## AlH3(N(CH3)3) adsorbed on Al-terminated RuAl(100) precovered with 1.9 dmbd per nm², 1.61 nm² cell, dmbd: 2,3-dimethylbutadiene
RPBE//rev-vdW-DF2 results
remark: the same calculation in rev-vdW-DF2 missed its lab check on clean surfaces
Ead (negative = bound): -0.98 eV

## adsorbed MoOCl4 on tetragonal MoSi2(112) (Si termination, Si precoverage 16.9 nm⁻²), A = 1.24 nm²
RPBE//rev-vdW-DF2 results
remark: the same calculation in rev-vdW-DF2 missed its lab check on clean surfaces; the surface itself rearranges; the layer rearranges into a lower form than its reference; the layer has a lower arrangement that the search missed
Ead (negative = bound): -0.96 eV

## Al(CH3)3 adsorbed on Al/Cu-terminated θ-CuAl2(101)
optB88-vdW//rev-vdW-DF2 results
remark: the same calculation in rev-vdW-DF2 missed its lab check; some starts fell apart, so it may be short-lived
Ead (negative = bound): -0.90 eV
reaction energy of formation from solid aluminum, gaseous CH4 and gaseous H2: 0.92 eV

## Ru(EtCp)2 adsorbed on Ru(10-15) precovered with 5.9 NH per nm², 1.69 nm² cell
RPBE//rev-vdW-DF2 results
remark: the same calculation in rev-vdW-DF2 missed its lab check on clean surfaces; the layer rearranges into a higher form than its reference, and a lower one may exist; an adsorbate's ring lies on the surface, and has nearly left its metal; an adsorbed state may be short-lived; the search may have missed a lower arrangement of the layer
Ead (negative = bound): 1.45 eV
change in adsorbate binding energy from the clean surface (positive = weakened, negative = strengthened): 1.16 eV

## atomic fluorine adsorbed on the Si-terminated (10-12) surface of NbSi2 with 5.2 preadsorbed chlorine atoms per nm², A = 1.53 nm²
r2SCAN+rVV10//rev-vdW-DF2 results
remark: the same calculation in rev-vdW-DF2 missed its lab check on clean surfaces
Ead (negative = bound): -5.13 eV
change in adsorbate binding energy from the clean surface (positive = weakened, negative = strengthened): -0.05 eV

## MoO2Cl2 on a GaN(0001) slab with 75% as many F as top Ga atoms, molecularly adsorbed at 0.95 per nm²
r2SCAN+rVV10 results
remark: not checked against measurements; the slab has an unscreened polarization field; a bond of the surface opens
energy of adsorption, negative when adsorption is favorable: -2.23 eV

## TiI4 adsorbed on Al-terminated γ-TiAl(110) precovered with 6.6 C2H5 per nm², A = 1.37 nm²
optB88-vdW//rev-vdW-DF2 results
remark: the same calculation in rev-vdW-DF2 missed its lab check on clean surfaces; the surface itself rearranges; the program warned about an electronic state; may include a further rebuilding of the surface
Ead (negative = bound): -0.87 eV

## HBr adsorption complex on hydroxylated m-ZrO2(-111) (2.3 terminal OH/nm², 2.3 bridging OH/nm², 2.3 H2O/nm²), molecularly adsorbed at 0.75 per nm²
HSE06-D3//r2SCAN+rVV10 results
remark: not checked against measurements; at best metastable, as a reacted form is lower in r2SCAN+rVV10
energy of adsorption, negative when adsorption is favorable: -0.47 eV